a RhCu₄Zn₅(101) slab in P4/mmm (5.8 Å film) was studied in HSEsol, where its density of states within about 0.2 eV of the Fermi energy equals 0.248 states/eV per atom.
Bi substituting for Ti in orthorhombic CaTiO3 in Pnma (1 in 8) was studied in r²SCAN, where its energy of substitution equals 8.7 eV.
Within HSE06, Ag₃ZnAl₆ in P3̄m1 is found to have a density of states within about 0.4 eV of the Fermi energy of 0.270 states/eV per atom.
Within r²SCAN, an Ag₇Al₃(110) slab in Pmm2 (7.1 Å film) is found to have a surface energy per unit area of 0.8 J m-2.
Within v2-sregTM, a slab cut parallel to the (0001) plane of TaRu₃ (about 9 Å thick, with Co for the outermost Ru) is found to have a density of states within about 0.2 eV of the Fermi energy of 1.046 states/eV per atom, a spin polarisation in the vicinity of the Fermi level of -13.45 % and a largest on-site spin moment of 1.452 Bohr magnetons.
Within HSE06, a Ni₅Al(101̄0) slab in P6̄2m (14.9 Å film) is found to have a total magnetic moment per atom of 0.6 μ_B/atom.
Within r²SCAN, a Pd₇CuP₂(100) slab in I4/mmm (5.8 Å film) is found to have a computed band-gap energy of 0.0 eV.
Within MACE-MPA-0 (machine-learned potential), a neutral barium vacancy (8-fold site) in Ba₃CaMg₂ in P4/mmm (24-atom cell, from the pure elements) is found to have a formation enthalpy of 1.4 eV.